reaction Pt(CH3)2(cod)* + O* → Pt(CH2)(CH3)(cod)* + OH* on Pt(111), cod: 1,5-cyclooctadiene / optB88-vdW//rev-vdW-DF2 (remark: this method puts whole depositions too far uphill; an adsorbate's ring lies on the surface, and has nearly left its metal) / reaction energy (each species adsorbed separately): -0.05 eV
a-HfOF2, reaction Hf(HCOO)2* + 2 F* → Hf vacancy + HfF2(HCOO)2(g) at a top Hf atom (originally bonded to 6 F), 1.39 nm² supercell / HSE06-D3(BJ)//r2SCAN+rVV10 (remark: not checked against measurements; a state may be metastable; one site of one small amorphous model) / desorption energy of the etch product: 3.66 eV
slab of Si(111) whose top-layer atoms are each capped with one H, etch step (*Si)3Si(OCH3) + HCl(g) → (*Si)2SiCl(OCH3) + *SiH (HCl breaking the Si-Si back bond), cell area 1.15 nm² / r2SCAN+rVV10 (remark: its k-points omit Γ, so the gap may be too wide) / theoretical gap of the thin slab with its surface states (before the step): 1.42 eV / theoretical gap of the thin slab with its surface states (at the transition state): 1.45 eV / theoretical gap of the thin slab with its surface states (with the products adsorbed): 1.48 eV
AlN(10-10) slab, otherwise clean, reaction Al(CH3)2* + H* → AlCH3* + CH4(g) (elimination from an adsorbed fragment; the group's CH3 leaves with the other site's H) at two bonded surface atoms (Al-H and N-Al(CH3)2), cell area 1.23 nm² / RPBE//r2SCAN+rVV10 (remark: not checked against measurements; a higher saddle may lie on the way; the forward barrier counts from a state in which a bond has already changed; the saddle covers only a later part of the step; the saddle covers only part of the step; the surface rearranged as it relaxed) / reverse barrier (from the adsorbed products): 0.94 eV
TS3 structure for aqueous F⁻ cleavage of the Ta-O bond of the Ta2O5 cluster model TaO(OH)2-OTaO(OH)2, 6 further explicit waters, etchant at 1 mol/L, a path on which the metal first binds the new group; at this point: Ta-O breaks / ωB97M-V/SMD//B3LYP-D4 / intrinsic atomic orbital charge on the central Ta: 1.97 e / intrinsic atomic orbital charge on the leaving O: -0.82 e
In-Zn-O in the amorphous phase (In:Zn at. ratio 5:1), In atom (bonded to 5 O; 3.36 Å from the defect) at interstitial H (charge -1; as a hydroxyl; nearest metals In at 2.6 Å, In at 3.0 Å, In at 3.0 Å, In at 3.3 Å and In at 3.3 Å) / LAK on r2SCAN geometries (remark: such values missed their lab check, which had only other elements; a learned potential made the glass; the structure isn't a minimum in HSE06; it may ionize in a larger cell; metals trap two of the electrons, and in HSE06 such forms are almost never as stable as charge +1; includes a lasting rearrangement of the glass; the sign means little, as η is near 1) / quadrupole coupling C_Q of ¹¹⁵In: 228 MHz
O-site N dopant in amorphous InGaZnO (In/Ga/Zn = 2/2/1), on a host O site, original nearest neighbours Ga (1.85 Å), Ga (1.86 Å) and In (2.25 Å) / HSE06 (relaxed in HSE06) (remark: a learned potential made the glass; not checked against measurements, and a related check on crystals missed; the RPA puts such levels lower in energy; one site in one model; includes a lasting rearrangement of the glass) / transition level below conduction band (+1/-1): 0.59 eV
B3 AlSb, Fe interstitial, 1×10^20 uncharged defects per cm³, each with 2 unpaired electrons / r2SCAN + T-matrix and Boltzmann transport (remark: this method missed its lab check; leaves out scattering by the defect's spin or reorientation) / mean phonon-defect scattering rate (0.5 THz): 0.034 ns⁻¹ / mean phonon-defect scattering rate (1 THz): 0.81 ns⁻¹ / mean phonon-defect scattering rate (1.5 THz): 11 ns⁻¹ / mean phonon-defect scattering rate (2 THz): 31 ns⁻¹ / mean phonon-defect scattering rate (3 THz): 58 ns⁻¹
wurtzite GaN, complex of a Ga-site vacancy and a Mn-for-Ga substitution, ground-state configuration in each charge state / HSE (remark: the spin is unsure; not checked against measurements) / transition level above the valence band top at a hydrostatic volume change of -1.5% (+1/0): 1.021 eV / transition level above the valence band top at a hydrostatic volume change of +1.5% (+1/0): 0.959 eV / transition level above the valence band top at -2% biaxial strain in the (001) plane (+1/0): 1.056 eV / transition level above the valence band top at +2% biaxial strain in the (001) plane (+1/0): 0.782 eV / transition level above the valence band top at -1% strain under uniaxial stress along [100] in the most favourable orientation (+1/0): 0.982 eV / transition level above the valence band top at +1% strain under uniaxial stress along [100] in the most favourable orientation (+1/0): 0.950 eV
zinc-blende GaAs (F-43m), Ga on As's site next to Ga on As's site, charge +1, spin 1/2, about Cs symmetry / PBEsol on HSE06 geometries (remark: the ground state is unsure) / net spin on all the As atoms: 0.47 electrons / net spin on all the Ga atoms: 0.53 electrons
amorphous HfO2 with 6.7 F per nm², surface Hf atom (bonded to 6 O, and to F of the adsorbate; 3.7 Å below the adsorbate-free surface's top heavy atom) beside intact adsorbed SiF4, coverage 0.84 per nm² / r2SCAN ΔSCF on r2SCAN+rVV10 geometries (remark: its lab check passed, but had no case like this; one small patch, and a learned potential made the glass; the surface is metastable, as it has a lower form; a bond of the surface opens; less sure for a transition metal in a compound) / core-level Hf 4f7/2 binding-energy shift (relative to the substrate's own line): 0.40 eV / initial-state part of the Hf 4f7/2 shift (relative to the substrate's own line): 0.32 eV / final-state (screening) part of the Hf 4f7/2 shift (relative to the substrate's own line): 0.08 eV
In-Zn-O in the amorphous phase (In:Zn at. ratio 1:5), Zn atom (neighbours O at 1.92, 2.01 and 2.03 Å; H at 1.66 Å; nearest metal Zn at 2.94 Å; 1.66 Å from the defect) at interstitial H (charge -1; as H on metal; nearest metals Zn at 1.7 Å, Zn at 1.8 Å, Zn at 2.2 Å, Zn at 2.7 Å and Zn at 2.7 Å) / LAK on r2SCAN geometries (remark: such values missed their lab check; a learned potential made the glass; usually not the lowest form at this charge) / quadrupole coupling C_Q of ⁶⁷Zn: 31.3 MHz / field-gradient asymmetry η: 0.33
extra Cs atom in porous organosilicate glass (SiCOH) with two methyl groups to three Si, charge q = +1, average of all cells / r²SCAN (remark: not checked against measurements; the glass is a bond-switching model; a saddle is unconfirmed) / barrier to migrate 10 Å from its lowest site: 0.58 eV
bare buckled-dimer Ge(100)-p(2×2) + O (1.6 nm⁻²), recoil ejection of GeO from the surface, outward normal recoil on the GeO moiety as a whole, bridging ligands shared with neighbours included, surface coordination 3 Ge-Ge/1 Ge-O/1 O-Ge, Ge 0.82 Å down from the highest atom, 1.28 nm² surface cell, 0 K, 6.565 eV, one trajectory / r2SCAN molecular dynamics / force pulling the GeO back (at 14.96 fs): 3.81 eV/Å / force pulling the GeO back (at 30.94 fs): 3.52 eV/Å / force pulling the GeO back (at 51.82 fs): 2.03 eV/Å / force pulling the GeO back (at 75.73 fs): 0.72 eV/Å / force pulling the GeO back (at 101.35 fs): 1.59 eV/Å / force pulling the GeO back (at 135.63 fs): 0.50 eV/Å
clean Ge(001)-2×1, reaction SnH4(g) → SnH3* + H* (dissociative adsorption; SnH3 goes to the Ge atom and H to the Sn atom) at neighbouring atoms of two dimers in one row (bare Ge and bare Sn), 2.56 nm² cell / rev-vdW-DF2//r2SCAN+rVV10 (remark: r2SCAN+rVV10 missed its lab check on barriers; a barrierless path may exist; a lower path may exist; may be too high, as neighbouring dimers tilt alike at a saddle) / activation barrier (from the adsorbed state): 0.76 eV / transition-state energy (relative to the separated reactants): 0.36 eV / reverse barrier: 0.29 eV
In-Zn-O in the amorphous phase (In:Zn at. ratio 2:1), In atom (bonded to 6 O at 2.15 to 2.23 Å), pristine, quenched model 5 / LAK on r2SCAN geometries (remark: such values missed their lab check, which had only other elements; a learned potential made the glass; the sign means little, as η is near 1) / quadrupole coupling C_Q of ¹¹⁵In: -136 MHz
otherwise clean InP(111)A-2×2, reaction H2(g) + Cl* → H* + HCl(g) (exchange with a surface group; the molecule's H atom bonds to the surface group's Cl atom, and the rest of the molecule stays on the surface) at a surface In atom, a neighbouring P bears H, 1.80 nm² cell / rev-vdW-DF2//r2SCAN+rVV10 (remark: not checked against measurements; the products lie above the transition state; the saddle covers only part of the step) / activation barrier (from the start of the path): 0.33 eV / transition-state energy (relative to the separated reactants): 0.26 eV / overall barrier (largest rise from any state to a later one, desorption included): 1.35 eV
In-Zn-O in the amorphous phase (In:Zn at. ratio 1:3), O atom (neighbours Zn at 1.90 Å (which has 4 O), Zn at 2.01 Å (4 O), Zn at 2.02 Å (4 O), In at 2.08 Å (5 O); 2.39 Å from the defect) at an O vacancy (charge +2; the missing O was bonded to 2 In and 2 Zn; nearest metals Zn at 2.1 Å, Zn at 2.5 Å, In at 2.5 Å, Zn at 2.9 Å and In at 2.9 Å) / r²SCAN (remark: not checked against measurements; a learned potential made the glass; includes a lasting rearrangement of the glass; without the cell's charged background, about 0.2 eV higher per unit of positive charge; with the core hole its sign may differ) / initial-state O 1s binding-energy shift (relative to its element's mean in the defect-free film): 0.43 eV / initial-state O 1s binding-energy shift (relative to the same atom without the defect): 0.42 eV
amorphous multicomponent oxide with In, Ga and Zn cations in a mole ratio of 1:3:6, O atom (bonded to 1 Ga and 2 Zn; 3.33 Å from the defect) at an O vacancy (charge 0; the missing O was bonded to 1 Ga and 3 Zn; nearest metals Ga at 1.6 Å, Zn at 1.7 Å, Zn at 1.8 Å, Zn at 2.7 Å and Zn at 3.0 Å) / HSE06 on r2SCAN geometries (remark: such values missed their lab check; a learned potential made the glass) / quadrupole coupling C_Q of ¹⁷O: 5.39 MHz
c-BN, B interstitial, spin magnetic moments of 1 and 0 μB in charge states 0 and -1, respectively / HISS (remark: such values missed their lab check) / emission width at 0 K (electron capture at charge 0): 0.65 eV / emission width at 0 K (hole capture at charge -1): 0.66 eV
the aqueous conversion of [Zn(C7H4O3)(H2O)4] (octahedral, singlet, ligand bound by 1 carboxyl O and 1 phenolic O) to [Zn(C7H5O3)(OH)(H2O)3] (trigonal bipyramidal, singlet, ligand bound by 1 carboxyl O, protonated at phenolic O), balanced by liquid water; ligand, in any protonation state: salicylate / ωB97M-V/SMD//B3LYP-D4 with no outer waters (remark: not checked against measurements) / standard Gibbs energy change at 25 °C: 10.8 kJ/mol
reaction Rh(Me-amd)(CO)2(g) + AlH3(N(CH3)3)(g) → Rh(s) + AlH2(Me-amd)(g) + N(CH3)3(g) + 2 CO(g) + 1/2 H2(g), Me-amd: N,N'-dimethylacetamidinate / ωB97M(2) with measured sublimation enthalpies (remark: the same calculation in ωB97M-V missed its lab check) / reaction enthalpy at 298 K: -0.08 eV
diamond(111), with one H on each top C atom, etch step (*C)3CH + CH3(g) → (*C)3C• + CH4(g) (CH3• taking H), 0.88 nm² cell / rev-vdW-DF2//r2SCAN+rVV10 (remark: r2SCAN+rVV10 missed its lab check on barriers; semilocal DFT tends to lower or remove radicals' barriers) / activation barrier (from the adsorbed state): 0.23 eV / transition-state energy (relative to the separated reactants): 0.10 eV / reverse barrier (from the adsorbed products): 0.58 eV
Ga–N bond cleavage in Ga(NH2)2(NH3)-NHGa(NH2)2(NH3) (a cluster model of GaN) by HF in aqueous solution, extra explicit H2O: 3, etchant: 1 mol/L, path: alternative to lowest found, mechanism: metal binds incoming group first / r2SCAN-D4/SMD//B3LYP-D4 (remark: this method missed its lab check; the metal has fewer neighbors than in many solids, so may react far more easily than its film; the metal may hold too few waters; ωB97M-V's barriers on metals are below measured ones; forms with a further bridge, which can be much lower, were left out) / Gibbs energy barrier at 25 °C (largest rise from the reactants or any minimum reached first): 66.9 kJ/mol
unsupported (111) nanosheet comprising 6 cationic layers of orthorhombic Pca21-ZrO2, polar axis c, with 1 × (OH⁻ added on the positive face and H⁺ added on the negative face), doped with 1 Ti for Zr per 46 Å² cell, dopants in the outermost cation layer at the polarization's negative face / r2SCAN+rVV10 (remark: not checked against measurements; sensitive to the arrangement of H) / change on doping in the vacuum-level step (polarization's positive face minus polarization's negative face): -0.12 eV
cubic ordered Ga0.25Al0.75P (P-43m, cubic), Au-for-Al substitution, chemically ordered alloy / r²SCAN (remark: this charge state isn't settled) / Bader charge of the Au atom (defect charge 0): -0.14 e
substitutional Al on a top-layer N site of the TiN(100) surface, optimized geometry has Al off its nominal site / BEEF-vdW on rescaled rev-vdW-DF2 geometries (remark: the same calculation in rev-vdW-DF2 missed its lab check on pure metals) / substitution energy (Al taken from solid Al, N returned to gaseous NH3 minus 3/2 H2): 2.70 eV
clean Si0.5Ge0.5(100)-p(2×2) with buckled dimers, F atom (bonded to Si of the surface) of reacted NF3 (split into FN (on Ge and Si), F (on Si) and F (on Ge)), adsorbed at a surface density of 0.82 × 10¹⁴ per cm² / HSE06 ΔSCF on r2SCAN+rVV10 geometries (remark: one random arrangement of the alloy; other products may be lower) / core-level F 1s binding energy (from the vacuum level of the adsorbate-free surface, calibrated to one measured line): 690.21 eV
polar orthorhombic (Pca21) HfO2 with Y on 12.5% of the cation sites and W on 6.25% of the cation sites, stress-free, one quasi-random Hf26Y4W2O64 cell / r²SCAN / mean static permittivity (at fixed strain): 23.5 / static permittivity along the long axis a (at fixed strain): 19.6 / static permittivity along b (at fixed strain): 26.5 / static permittivity along the polar axis c (at fixed strain): 24.3
bixbyite In2O3 (Ia-3), Tc on In's site, on the In site with 6 O neighbours at a mean 2.19 Å, net spin 1 μB at charge +3 and 2 μB at charge +2 / HISS (remark: such barriers missed their lab check, and real ones can be far lower) / classical capture barrier from the configuration-coordinate curves (electron capture at charge +3): 0.42 eV / Marcus capture barrier (electron capture at charge +3): 0.46 eV
cubic Y2O3 (Ia-3, cubic), complex of the H interstitial and a Si-for-Y substitution, charge 0, on the Y site with 6 O at 2.28 Å, atom: O with 1 Si at 1.68 Å and 3 Y at 2.40 to 2.55 Å, 1.7 Å from the defect / HSE06 ΔSCF on r2SCAN geometries (remark: such values missed their lab check) / core-level O 1s binding-energy shift (relative to the perfect crystal): 1.36 eV
amorphous GeO2, one NH3 molecule, at one cell's bottleneck, in a ring of 9 Ge and 9 O atoms, centred 2.01 Å from the nearest atom of the undisturbed glass, closest contact H to O 2.07 Å / PBE0-D3(BJ) on r2SCAN+rVV10 geometries (remark: not checked against measurements; a learned potential made the glass; a lower path may be missing) / barrier to permeation (highest point of the easiest path through the glass, relative to the free gas): 0.26 eV / barrier to diffusion (highest point of the easiest path through the glass, relative to the lowest site): 2.01 eV